Computed values

With HSE06 ΔSCF on r²SCAN+rVV10 geometries, we obtain for a surface F atom (bonded to 3 Hf; 3.6 Å below the adsorbate-free surface's top heavy atom; one of 2 alike) beside intact adsorbed HfI4 on fluorinated monoclinic HfO2(-111), with 18.3 F per nm² (coverage 0.76 per nm²) (remark: its lab check passed, but had no case like this; the surface is metastable, as it has a lower form; at best metastable, as a reacted form is lower; a bond of the surface opens) a F 1s BE (vs. E<sub>vac</sub> of the adsorbate-free surface, one-point calibration to experiment) of 692.65 eV.